Ti3SbH2 [P42/mmc] by r2SCAN → density 5.94 g/cm³, cohesive energy 4.09 eV/atom, states at Fermi level 0.59 per eV per atom
monoclinic Li₅Fe₃O₈ [C2/m, No. 12] by r2SCAN+U → density 3.94 g/cm³, energy above competing phases 28 meV/atom